Relaxed structures from a DFT study of these cases:
- trimethylindium adsorbed on a full inhibitor layer of (dimethylamino)trimethylsilane (bound by SiMe3(NMe2) + H* → SiC3H9* + C2H7N; 2.5 per nm²) on amorphous HfO2 with 6.7 OH per nm²
- the reaction O-H* + InMe3 → O-InMe2* + CH4 (InMe3 = trimethylindium) at a full inhibitor layer of (dimethylamino)trimethylsilane (bound by SiMe3(NMe2) + H* → SiC3H9* + C2H7N; 2.5 per nm²) on amorphous HfO2 with 6.7 OH per nm²
- the reaction O-[C3H9Si]* + InMe3 → O-InMe2* + [C3H9Si]Me (InMe3 = trimethylindium) at a full inhibitor layer of (dimethylamino)trimethylsilane (bound by SiMe3(NMe2) + H* → SiC3H9* + C2H7N; 2.5 per nm²) on amorphous HfO2 with 6.7 OH per nm²
- trimethylindium adsorbed on a full inhibitor layer of (dimethylamino)trimethylsilane (bound by SiMe3(NMe2) + H* → SiC3H9* + C2H7N; 2.5 per nm²), less one molecule per cell, on amorphous HfO2 with 6.7 OH per nm²
- the reaction O-H* + InMe3 → O-InMe2* + CH4 (InMe3 = trimethylindium) at a full inhibitor layer of (dimethylamino)trimethylsilane (bound by SiMe3(NMe2) + H* → SiC3H9* + C2H7N; 2.5 per nm²), less one molecule per cell, on amorphous HfO2 with 6.7 OH per nm²
- the reaction O-[C3H9Si]* + InMe3 → O-InMe2* + [C3H9Si]Me (InMe3 = trimethylindium) at a full inhibitor layer of (dimethylamino)trimethylsilane (bound by SiMe3(NMe2) + H* → SiC3H9* + C2H7N; 2.5 per nm²), less one molecule per cell, on amorphous HfO2 with 6.7 OH per nm²

They can include metastable forms and reference structures, such as a clean host or a free molecule. Learned potentials proposed many of the starting structures, and made any amorphous part.

A slab (C8H35Hf28InO63Si2), relaxed in r2SCAN+rVV10 with the first 49 atoms held:
137
Lattice="11.0452 0 0 -0.3012 10.8186 0 0 0 30" pbc="T T F"
H 3.936 6.808 6
O 4.147 7.473 6.655
H 0.503 1.544 7.021
H 2.618 3.776 7.005
O 1.034 0.885 7.479
O 1.971 3.436 7.627
H 6.892 8.544 7.691
O 1.544 9.102 7.87
O 9.528 8.735 8.066
Hf 3.057 7.979 8.209
H 4.377 10.627 8.22
O 2.018 6.307 8.3
O 4.565 9.685 8.312
O 6.901 8.257 8.61
Hf -0.088 9.996 8.559
O 10.165 4.413 8.75
Hf 2.333 1.742 8.914
O 4.261 1.958 8.916
Hf 1.026 4.792 8.981
H 6.879 6.044 8.958
O 9.872 0.572 9.287
O 6.962 5.309 9.578
O 7.571 2.533 9.751
Hf 8.725 8.243 9.782
O 1.72 0.124 9.932
Hf 5.617 9.168 10.042
O 1.548 3.061 10.13
Hf 8.717 4.309 10.109
O 3.958 7.954 10.117
Hf 5.618 2.347 10.356
O 9.403 6.454 10.389
O 10.53 9.066 10.431
O 5.564 0.263 10.567
Hf 8.797 1.012 10.78
O 7.66 9.826 10.836
O 0.983 5.385 10.872
O 5.046 4.194 10.951
O 6.887 7.56 10.973
O 9.74 2.813 11.216
Hf 6.206 5.764 11.69
O 1.466 8.172 11.661
Hf 0.733 10.249 11.7
Hf -0.152 6.857 11.828
Hf 0.517 3.438 11.92
O 7.726 4.499 11.956
O 4.279 2.079 12.061
O 6.846 1.814 12.203
Hf 3.387 7.977 12.179
O 5.192 9.052 12.168
O 9.968 0.184 12.26
O 4.167 6.126 12.344
O 0.992 1.498 12.358
Hf 5.173 0.305 12.646
O 10.276 5.038 12.591
O 2.782 10.204 12.568
Hf 4.027 3.96 12.805
O 9.405 8.099 12.814
Hf 7.373 8.679 12.763
O 2.06 4.002 13.156
O 6.734 6.882 13.472
O 6.716 10.458 13.489
Hf 7.467 3.147 13.578
O 5.796 4.313 13.588
O 0.437 9.911 13.729
O 0.406 6.846 13.915
Hf 10.774 1.072 13.992
O 3.016 8.128 14.243
O 8.85 1.748 14.298
O -0.054 3.17 14.252
O 4.504 0.009 14.561
Hf 10.222 5.141 14.57
O 3.868 2.775 14.826
O 8.288 4.7 14.837
Hf 10.137 8.61 14.759
Hf 2.247 10.104 14.759
O 6.486 1.875 14.93
O 7.905 8.743 14.893
H 5.697 4.919 14.959
O 1.554 1.22 15.076
Hf 1.907 3.309 15.136
O 3.173 5.237 15.118
Hf 7.884 0.159 15.162
Hf 1.926 6.853 15.344
Hf 7.451 6.647 15.402
O 9.599 10.527 15.377
O 9.494 6.832 15.605
Hf 4.851 1.451 15.942
O 0.693 5.074 15.92
O 5.799 5.358 15.868
O 0.981 8.651 15.858
O 3.374 0.018 16.697
O 6.63 0.211 16.836
Hf 4.111 4.849 16.947
H 9.482 2.874 17.046
H 10.866 1.763 17.15
O 2.492 3.559 17.133
O 2.915 6.648 17.189
O 6.974 7.291 17.204
H 2.716 0.227 17.367
O 5.093 2.955 17.418
C 10.337 2.572 17.659
H 6.363 6.793 17.761
H 5.93 3.065 17.878
In 0.613 4.26 17.979
H 2.959 7.189 17.98
H 8.391 8.885 17.957
H 9.134 10.504 18.084
H 5.225 8.604 18.427
Si 6.67 10.598 18.415
C 8.367 9.838 18.49
H 9.968 2.194 18.613
O 4.845 5.525 18.683
H 0.492 6.779 18.895
H 7.599 2.123 19.027
C 5.312 9.499 19.044
H 4.356 10.029 19.019
C 0.787 5.855 19.393
C 6.969 1.336 19.455
H 8.629 9.64 19.534
H 5.957 1.724 19.581
H 1.819 5.942 19.726
H 7.664 5.65 19.939
H 7.106 7.315 19.946
H 5.503 9.196 20.076
H 0.142 5.694 20.256
Si 5.211 5.709 20.268
C 6.964 6.341 20.418
H 7.359 1.124 20.454
H 3.699 7.709 20.47
H 5.934 3.42 20.946
H 4.174 3.542 20.908
C 4.015 6.885 21.111
C 5.091 4.075 21.169
H 3.12 6.363 21.456
H 7.252 6.428 21.47
H 4.487 7.326 21.994
H 5.081 4.24 22.25

A slab (C9H39Hf28InO63Si2), relaxed in r2SCAN+rVV10 with the first 49 atoms held:
142
Lattice="11.0452 0 0 -0.3012 10.8186 0 0 0 30" pbc="T T F"
H 3.936 6.808 6
O 4.147 7.473 6.655
H 0.503 1.544 7.021
H 2.618 3.776 7.005
O 1.034 0.885 7.479
O 1.971 3.436 7.627
H 6.892 8.544 7.691
O 1.544 9.102 7.87
O 9.528 8.735 8.066
Hf 3.057 7.979 8.209
H 4.377 10.627 8.22
O 2.018 6.307 8.3
O 4.565 9.685 8.312
O 6.901 8.257 8.61
Hf -0.088 9.996 8.559
O 10.165 4.413 8.75
Hf 2.333 1.742 8.914
O 4.261 1.958 8.916
Hf 1.026 4.792 8.981
H 6.879 6.044 8.958
O 9.872 0.572 9.287
O 6.962 5.309 9.578
O 7.571 2.533 9.751
Hf 8.725 8.243 9.782
O 1.72 0.124 9.932
Hf 5.617 9.168 10.042
O 1.548 3.061 10.13
Hf 8.717 4.309 10.109
O 3.958 7.954 10.117
Hf 5.618 2.347 10.356
O 9.403 6.454 10.389
O 10.53 9.066 10.431
O 5.564 0.263 10.567
Hf 8.797 1.012 10.78
O 7.66 9.826 10.836
O 0.983 5.385 10.872
O 5.046 4.194 10.951
O 6.887 7.56 10.973
O 9.74 2.813 11.216
Hf 6.206 5.764 11.69
O 1.466 8.172 11.661
Hf 0.733 10.249 11.7
Hf -0.152 6.857 11.828
Hf 0.517 3.438 11.92
O 7.726 4.499 11.956
O 4.279 2.079 12.061
O 6.846 1.814 12.203
Hf 3.387 7.977 12.179
O 5.192 9.052 12.168
O 9.981 0.17 12.253
O 1.004 1.489 12.351
O 4.177 6.127 12.356
Hf 5.17 0.307 12.625
O 10.29 5.047 12.6
O 2.789 10.192 12.554
Hf 7.374 8.704 12.741
Hf 4.042 3.953 12.827
O 9.399 8.105 12.774
O 2.073 3.995 13.154
O 6.743 6.895 13.47
O 6.702 10.473 13.483
Hf 7.493 3.151 13.594
O 5.811 4.311 13.607
O 0.463 9.891 13.746
O 0.379 6.899 13.926
Hf 10.789 1.067 13.988
O -0.056 3.157 14.205
O 8.863 1.741 14.264
O 2.965 8.132 14.253
O 4.467 0.09 14.517
Hf 10.226 5.155 14.582
Hf 10.115 8.602 14.722
Hf 2.273 10.113 14.748
O 8.287 4.695 14.825
O 7.938 8.774 14.827
O 3.878 2.797 14.874
O 6.551 1.906 15.043
H 5.784 4.878 14.959
Hf 7.899 0.155 15.144
O 1.553 1.231 15.088
Hf 1.878 3.334 15.118
O 3.236 5.232 15.11
Hf 7.415 6.701 15.371
Hf 1.923 6.783 15.368
O 9.614 10.526 15.357
O 9.448 6.846 15.589
O 0.772 5.045 15.789
O 5.876 5.328 15.879
Hf 4.873 1.437 15.97
O 0.943 8.608 15.977
O 6.499 0.003 16.687
O 3.124 10.77 16.671
Hf 4.191 4.85 16.917
O 6.641 7.703 16.921
H 6.062 9.92 17.025
H 10.764 2.399 17.098
O 2.538 3.485 17.168
O 2.936 6.58 17.19
O 5.118 2.944 17.466
H 6.052 7.247 17.536
H 2.589 10.811 17.469
H 10.626 0.327 17.705
H 6.002 3.068 17.832
H 10.407 3.991 17.791
H 10.713 6.005 17.915
C 10.864 3.024 17.992
H 2.962 7.12 17.99
H 7.802 4.61 18.165
H 9.094 9.986 18.227
H 9.309 7.014 18.291
In 0.43 8.669 18.278
C 10.103 10.361 18.421
Si 1.599 3.202 18.525
C 10.352 6.815 18.544
O 4.998 5.605 18.568
H 3.25 9.029 18.577
H 1.756 0.745 18.845
H 10.286 2.526 18.774
C 7.534 4.409 19.207
C 2.42 8.785 19.244
H 3.276 1.549 19.324
C 2.186 1.624 19.33
H 7.33 3.337 19.313
H 1.473 5.554 19.289
H 10.127 10.776 19.431
H 7.276 7.643 19.467
H 10.404 6.5 19.59
C 1.819 4.613 19.714
H 8.43 4.611 19.799
Si 6.094 5.473 19.784
H 2.652 7.848 19.763
H 2.865 4.73 20.006
H 2.39 9.561 20.012
C 6.695 7.172 20.262
H 1.858 1.585 20.372
H 5.847 7.824 20.49
H 1.241 4.426 20.624
H 4.89 3.674 21.011
H 7.327 7.123 21.153
C 5.305 4.653 21.266
H 4.499 5.262 21.682
H 6.045 4.502 22.056

A slab (C9H39Hf28InO63Si2), relaxed in r2SCAN+rVV10 with the first 49 atoms held:
142
Lattice="11.0452 0 0 -0.3012 10.8186 0 0 0 30" pbc="T T F"
H 3.936 6.808 6
O 4.147 7.473 6.655
H 0.503 1.544 7.021
H 2.618 3.776 7.005
O 1.034 0.885 7.479
O 1.971 3.436 7.627
H 6.892 8.544 7.691
O 1.544 9.102 7.87
O 9.528 8.735 8.066
Hf 3.057 7.979 8.209
H 4.377 10.627 8.22
O 2.018 6.307 8.3
O 4.565 9.685 8.312
O 6.901 8.257 8.61
Hf -0.088 9.996 8.559
O 10.165 4.413 8.75
Hf 2.333 1.742 8.914
O 4.261 1.958 8.916
Hf 1.026 4.792 8.981
H 6.879 6.044 8.958
O 9.872 0.572 9.287
O 6.962 5.309 9.578
O 7.571 2.533 9.751
Hf 8.725 8.243 9.782
O 1.72 0.124 9.932
Hf 5.617 9.168 10.042
O 1.548 3.061 10.13
Hf 8.717 4.309 10.109
O 3.958 7.954 10.117
Hf 5.618 2.347 10.356
O 9.403 6.454 10.389
O 10.53 9.066 10.431
O 5.564 0.263 10.567
Hf 8.797 1.012 10.78
O 7.66 9.826 10.836
O 0.983 5.385 10.872
O 5.046 4.194 10.951
O 6.887 7.56 10.973
O 9.74 2.813 11.216
Hf 6.206 5.764 11.69
O 1.466 8.172 11.661
Hf 0.733 10.249 11.7
Hf -0.152 6.857 11.828
Hf 0.517 3.438 11.92
O 7.726 4.499 11.956
O 4.279 2.079 12.061
O 6.846 1.814 12.203
Hf 3.387 7.977 12.179
O 5.192 9.052 12.168
O 9.979 0.174 12.25
O 1.005 1.496 12.352
O 4.186 6.122 12.352
O 2.789 10.181 12.549
Hf 5.169 0.299 12.629
O 10.29 5.046 12.603
Hf 7.396 8.711 12.738
Hf 4.037 3.957 12.813
O 9.41 8.108 12.784
O 2.073 3.996 13.159
O 6.768 6.891 13.47
O 6.715 10.475 13.475
Hf 7.486 3.153 13.592
O 5.799 4.303 13.612
O 0.452 9.915 13.733
O 0.37 6.891 13.932
Hf 10.795 1.079 13.991
O 8.861 1.749 14.236
O -0.061 3.168 14.219
O 2.995 8.102 14.245
O 4.473 0.05 14.523
Hf 10.213 5.166 14.588
O 8.273 4.705 14.813
Hf 10.147 8.612 14.751
O 7.955 8.791 14.828
Hf 2.251 10.067 14.755
O 3.872 2.795 14.89
H 5.79 4.878 14.957
Hf 7.917 0.168 15.133
O 1.549 1.249 15.096
O 6.54 1.872 15.054
Hf 1.865 3.35 15.129
O 3.225 5.227 15.143
Hf 7.39 6.729 15.365
Hf 1.898 6.814 15.392
O 9.629 10.545 15.382
O 9.432 6.86 15.62
O 0.757 5.052 15.803
Hf 4.831 1.422 15.945
O 5.88 5.326 15.879
O 0.99 8.635 15.873
O 6.346 7.868 16.697
H 6.02 9.645 16.708
O 6.183 10.627 16.66
O 3.089 10.762 16.68
Hf 4.195 4.832 16.911
H 7.946 2.707 17.034
H 9.47 1.821 17.144
O 2.524 3.468 17.197
O 2.897 6.551 17.241
H 5.754 7.396 17.297
H 2.749 0.072 17.386
O 5.117 2.922 17.458
H 0.785 1.065 17.668
C 8.561 2.09 17.694
H 7.894 4.935 17.736
H 8.535 8.791 17.848
H 5.995 2.991 17.853
H 10.566 4.206 18.035
H 2.995 7.092 18.027
H 8.138 6.664 18.108
H 9.815 9.883 18.403
H 8.887 2.724 18.523
O 5.044 5.656 18.516
C 7.923 5.682 18.536
In 7.669 0.291 18.641
Si 1.711 3.185 18.632
C 8.823 9.492 18.635
C 1.11 1.413 18.654
H 0.614 5.397 18.722
C 0.281 4.36 18.8
H 1.885 0.738 19.033
H 8.78 5.432 19.165
H 0.256 1.31 19.33
H 5.15 1.067 19.404
Si 6.335 5.718 19.528
H 8.86 8.944 19.576
H 10.855 4.222 19.779
H 6.335 8.165 19.826
C 5.912 0.467 19.906
H 3.768 2.835 19.987
C 2.881 3.467 20.051
H 3.216 4.506 20.103
H 5.197 10.297 20.106
H 6.381 3.301 20.159
C 6.259 7.307 20.499
C 6.347 4.254 20.691
H 6.144 0.941 20.861
H 2.372 3.236 20.991
H 5.325 7.395 21.06
H 7.085 7.381 21.211
H 5.47 4.232 21.341
H 7.234 4.301 21.329

A slab (C6H30Hf28O63Si2), relaxed in r2SCAN+rVV10 with the first 49 atoms held:
129
Lattice="11.0452 0 0 -0.3012 10.8186 0 0 0 30" pbc="T T F"
H 3.936 6.808 6
O 4.147 7.473 6.655
H 0.503 1.544 7.021
H 2.618 3.776 7.005
O 1.034 0.885 7.479
O 1.971 3.436 7.627
H 6.892 8.544 7.691
O 1.544 9.102 7.87
O 9.528 8.735 8.066
Hf 3.057 7.979 8.209
H 4.377 10.627 8.22
O 2.018 6.307 8.3
O 4.565 9.685 8.312
O 6.901 8.257 8.61
Hf -0.088 9.996 8.559
O 10.165 4.413 8.75
Hf 2.333 1.742 8.914
O 4.261 1.958 8.916
Hf 1.026 4.792 8.981
H 6.879 6.044 8.958
O 9.872 0.572 9.287
O 6.962 5.309 9.578
O 7.571 2.533 9.751
Hf 8.725 8.243 9.782
O 1.72 0.124 9.932
Hf 5.617 9.168 10.042
O 1.548 3.061 10.13
Hf 8.717 4.309 10.109
O 3.958 7.954 10.117
Hf 5.618 2.347 10.356
O 9.403 6.454 10.389
O 10.53 9.066 10.431
O 5.564 0.263 10.567
Hf 8.797 1.012 10.78
O 7.66 9.826 10.836
O 0.983 5.385 10.872
O 5.046 4.194 10.951
O 6.887 7.56 10.973
O 9.74 2.813 11.216
Hf 6.206 5.764 11.69
O 1.466 8.172 11.661
Hf 0.733 10.249 11.7
Hf -0.152 6.857 11.828
Hf 0.517 3.438 11.92
O 7.726 4.499 11.956
O 4.279 2.079 12.061
O 6.846 1.814 12.203
Hf 3.387 7.977 12.179
O 5.192 9.052 12.168
O 9.968 0.176 12.261
O 0.997 1.492 12.35
O 4.181 6.123 12.349
Hf 5.158 0.298 12.629
O 10.291 5.044 12.601
O 2.786 10.188 12.552
Hf 7.384 8.703 12.742
Hf 4.044 3.954 12.823
O 9.408 8.105 12.792
O 2.074 3.996 13.151
O 6.751 6.897 13.473
O 6.701 10.47 13.482
Hf 7.492 3.151 13.59
O 5.812 4.314 13.608
O 0.446 9.914 13.732
O 0.381 6.886 13.924
Hf 10.788 1.071 13.993
O -0.057 3.162 14.213
O 3.001 8.112 14.243
O 8.862 1.744 14.272
O 4.471 0.061 14.53
Hf 10.234 5.162 14.586
Hf 10.145 8.613 14.749
O 8.292 4.707 14.829
O 7.945 8.779 14.837
Hf 2.248 10.086 14.759
O 3.879 2.8 14.866
H 5.792 4.894 14.946
O 6.547 1.904 15.042
Hf 7.898 0.155 15.141
O 1.558 1.235 15.082
Hf 1.874 3.342 15.111
O 3.221 5.231 15.118
Hf 7.433 6.712 15.376
Hf 1.906 6.824 15.377
O 9.621 10.537 15.4
O 9.47 6.853 15.629
O 0.766 5.046 15.815
O 5.878 5.34 15.871
O 0.992 8.641 15.869
Hf 4.858 1.429 15.954
O 6.508 0.006 16.696
O 3.1 10.779 16.694
Hf 4.189 4.843 16.885
O 6.668 7.682 16.954
H 6.068 9.921 17.027
O 2.547 3.45 17.169
O 2.932 6.582 17.204
H 0.018 1.604 17.292
H 2.791 0.074 17.426
O 5.137 2.954 17.446
H 10.403 3.256 17.369
H 6.059 7.213 17.539
H 6.051 3.09 17.723
C 10.969 2.498 17.918
H 3.023 7.09 18.011
H 7.816 4.768 18.078
Si 1.587 3.127 18.494
O 4.975 5.616 18.556
H 10.37 2.218 18.791
H 0.902 5.461 18.885
H 7.463 3.389 19.137
C 7.578 4.478 19.107
H 2.065 0.796 19.262
H 3.506 1.822 19.387
C 2.422 1.798 19.519
C 1.394 4.691 19.484
H 7.152 7.622 19.646
H 8.459 4.707 19.713
H 2.362 5.079 19.812
Si 6.066 5.396 19.757
H 0.788 4.511 20.377
C 6.603 7.061 20.406
H 2.213 1.938 20.582
H 4.939 3.423 20.738
H 5.739 7.66 20.705
C 5.283 4.387 21.121
H 7.251 6.955 21.28
H 4.421 4.901 21.553
H 5.991 4.19 21.93

A slab (C6H30Hf28O63Si2), relaxed in r2SCAN+rVV10 with the first 49 atoms held:
129
Lattice="11.0452 0 0 -0.3012 10.8186 0 0 0 30" pbc="T T F"
H 3.936 6.808 6
O 4.147 7.473 6.655
H 0.503 1.544 7.021
H 2.618 3.776 7.005
O 1.034 0.885 7.479
O 1.971 3.436 7.627
H 6.892 8.544 7.691
O 1.544 9.102 7.87
O 9.528 8.735 8.066
Hf 3.057 7.979 8.209
H 4.377 10.627 8.22
O 2.018 6.307 8.3
O 4.565 9.685 8.312
O 6.901 8.257 8.61
Hf -0.088 9.996 8.559
O 10.165 4.413 8.75
Hf 2.333 1.742 8.914
O 4.261 1.958 8.916
Hf 1.026 4.792 8.981
H 6.879 6.044 8.958
O 9.872 0.572 9.287
O 6.962 5.309 9.578
O 7.571 2.533 9.751
Hf 8.725 8.243 9.782
O 1.72 0.124 9.932
Hf 5.617 9.168 10.042
O 1.548 3.061 10.13
Hf 8.717 4.309 10.109
O 3.958 7.954 10.117
Hf 5.618 2.347 10.356
O 9.403 6.454 10.389
O 10.53 9.066 10.431
O 5.564 0.263 10.567
Hf 8.797 1.012 10.78
O 7.66 9.826 10.836
O 0.983 5.385 10.872
O 5.046 4.194 10.951
O 6.887 7.56 10.973
O 9.74 2.813 11.216
Hf 6.206 5.764 11.69
O 1.466 8.172 11.661
Hf 0.733 10.249 11.7
Hf -0.152 6.857 11.828
Hf 0.517 3.438 11.92
O 7.726 4.499 11.956
O 4.279 2.079 12.061
O 6.846 1.814 12.203
Hf 3.387 7.977 12.179
O 5.192 9.052 12.168
O 9.965 0.176 12.262
O 0.996 1.491 12.349
O 4.181 6.122 12.351
Hf 5.16 0.299 12.628
O 10.29 5.043 12.6
O 2.785 10.188 12.552
Hf 7.385 8.704 12.742
Hf 4.044 3.956 12.824
O 9.408 8.103 12.792
O 2.074 3.993 13.152
O 6.75 6.897 13.472
O 6.702 10.471 13.48
Hf 7.493 3.151 13.591
O 5.812 4.312 13.609
O 0.446 9.914 13.732
O 0.382 6.884 13.923
Hf 10.787 1.071 13.993
O -0.058 3.162 14.211
O 3.001 8.112 14.243
O 8.861 1.743 14.273
O 4.47 0.062 14.529
Hf 10.233 5.162 14.585
Hf 10.146 8.614 14.75
O 8.292 4.706 14.827
O 7.945 8.779 14.836
Hf 2.249 10.084 14.757
O 3.879 2.799 14.872
O 6.545 1.902 15.042
H 5.794 4.889 14.951
Hf 7.898 0.154 15.142
O 1.557 1.235 15.082
Hf 1.873 3.339 15.113
O 3.223 5.232 15.118
Hf 7.431 6.712 15.375
Hf 1.905 6.822 15.378
O 9.62 10.536 15.4
O 9.468 6.852 15.628
O 0.765 5.046 15.814
O 5.88 5.336 15.875
O 0.99 8.639 15.869
Hf 4.86 1.426 15.956
O 6.506 0.001 16.694
O 3.096 10.774 16.69
Hf 4.187 4.839 16.887
O 6.66 7.685 16.948
H 6.068 9.914 17.02
O 2.541 3.452 17.172
O 2.933 6.581 17.203
H 0.033 1.58 17.307
H 10.398 3.223 17.347
H 2.779 0.069 17.417
O 5.132 2.949 17.45
H 6.051 7.215 17.532
H 6.042 3.088 17.738
C 10.968 2.483 17.915
H 3.02 7.088 18.012
H 7.835 4.786 18.118
Si 1.573 3.143 18.495
O 4.969 5.611 18.56
H 10.365 2.213 18.788
H 0.85 5.473 18.85
H 7.439 3.397 19.147
C 7.57 4.484 19.137
H 2.144 0.829 19.255
H 3.5 1.941 19.497
C 1.352 4.719 19.46
C 2.413 1.846 19.552
H 7.124 7.648 19.609
H 8.441 4.691 19.766
H 2.315 5.126 19.784
Si 6.058 5.415 19.768
H 0.749 4.542 20.355
C 6.596 7.09 20.387
H 2.122 1.951 20.6
H 5.734 7.686 20.699
H 4.947 3.455 20.797
C 5.275 4.435 21.152
H 7.264 6.998 21.247
H 4.402 4.951 21.559
H 5.976 4.272 21.974

A slab (C9H39Hf28InO63Si2), relaxed in r2SCAN+rVV10 with the first 49 atoms held:
142
Lattice="11.0452 0 0 -0.3012 10.8186 0 0 0 30" pbc="T T F"
H 3.936 6.808 6
O 4.147 7.473 6.655
H 0.503 1.544 7.021
H 2.618 3.776 7.005
O 1.034 0.885 7.479
O 1.971 3.436 7.627
H 6.892 8.544 7.691
O 1.544 9.102 7.87
O 9.528 8.735 8.066
Hf 3.057 7.979 8.209
H 4.377 10.627 8.22
O 2.018 6.307 8.3
O 4.565 9.685 8.312
O 6.901 8.257 8.61
Hf -0.088 9.996 8.559
O 10.165 4.413 8.75
Hf 2.333 1.742 8.914
O 4.261 1.958 8.916
Hf 1.026 4.792 8.981
H 6.879 6.044 8.958
O 9.872 0.572 9.287
O 6.962 5.309 9.578
O 7.571 2.533 9.751
Hf 8.725 8.243 9.782
O 1.72 0.124 9.932
Hf 5.617 9.168 10.042
O 1.548 3.061 10.13
Hf 8.717 4.309 10.109
O 3.958 7.954 10.117
Hf 5.618 2.347 10.356
O 9.403 6.454 10.389
O 10.53 9.066 10.431
O 5.564 0.263 10.567
Hf 8.797 1.012 10.78
O 7.66 9.826 10.836
O 0.983 5.385 10.872
O 5.046 4.194 10.951
O 6.887 7.56 10.973
O 9.74 2.813 11.216
Hf 6.206 5.764 11.69
O 1.466 8.172 11.661
Hf 0.733 10.249 11.7
Hf -0.152 6.857 11.828
Hf 0.517 3.438 11.92
O 7.726 4.499 11.956
O 4.279 2.079 12.061
O 6.846 1.814 12.203
Hf 3.387 7.977 12.179
O 5.192 9.052 12.168
O 9.954 0.149 12.278
O 4.161 6.112 12.344
O 0.97 1.475 12.35
O 2.821 10.177 12.488
Hf 5.154 0.303 12.601
O 10.305 5.039 12.595
O 9.379 8.084 12.74
Hf 7.35 8.707 12.733
Hf 4.018 3.992 12.763
O 2.083 3.855 13.183
O 6.712 6.885 13.461
O 6.668 10.46 13.497
O 5.749 4.242 13.628
Hf 7.436 3.087 13.667
O 0.474 9.9 13.776
O 0.374 6.9 13.912
Hf 10.792 1.055 14.008
O 8.864 1.712 14.267
O -0.081 3.159 14.252
O 2.955 8.167 14.27
O 4.403 0.323 14.437
Hf 10.209 5.143 14.574
Hf 10.097 8.585 14.655
O 8.263 4.691 14.805
O 7.934 8.756 14.8
Hf 2.341 10.213 14.809
H 5.768 4.868 14.942
O 3.187 5.182 15.032
O 1.55 1.265 15.091
O 6.566 1.841 15.141
Hf 7.879 0.146 15.151
Hf 1.859 3.354 15.206
O 3.882 2.864 15.385
Hf 7.398 6.678 15.351
Hf 1.952 6.774 15.357
O 9.615 10.49 15.439
O 9.426 6.841 15.588
O 0.735 5.087 15.808
O 5.864 5.32 15.861
O 0.822 8.504 16.03
Hf 4.841 1.233 16.187
O 3.117 10.683 16.617
O 6.212 10.645 16.71
Hf 4.195 4.636 16.834
O 6.628 7.687 16.926
H 6.124 9.704 16.962
O 3.066 6.55 17.101
O 2.35 3.669 17.313
H 10.654 2.664 17.447
H 5.979 7.204 17.453
O 5.041 2.775 17.645
H 1.158 0.69 17.715
H 3.213 7.004 17.933
In 0.013 8.985 17.926
H 10.273 4.276 18.044
H 10.192 6.421 18.119
H 10.476 0.618 18.162
H 7.974 5.317 18.176
C 10.756 3.334 18.305
C 0.424 0.222 18.367
H 2.833 9.392 18.43
H 5.486 2.807 18.493
H 8.885 7.563 18.466
H 7.544 3.671 18.609
O 4.898 5.394 18.57
Si 1.501 3.657 18.733
C 9.932 7.323 18.664
C 7.638 4.687 19.004
H 1.184 6.1 19.018
H 10.196 2.89 19.131
H 2.65 1.523 19.323
H 0.667 0.39 19.412
C 2.861 8.931 19.422
H 3.812 8.412 19.549
C 1.601 5.296 19.622
H 6.559 7.783 19.645
H 2.061 8.202 19.582
H 8.44 4.683 19.746
Si 6.046 5.346 19.728
H 10.076 7.181 19.734
C 2.337 2.42 19.857
H 2.635 5.545 19.873
H 2.776 9.711 20.177
H 3.231 2.894 20.269
C 6.336 7.055 20.429
H 1.027 5.245 20.553
H 1.706 2.125 20.7
H 5.448 3.175 20.849
H 5.465 7.408 20.986
C 5.529 4.226 21.14
H 7.184 7.046 21.119
H 4.563 4.526 21.556
H 6.265 4.279 21.947
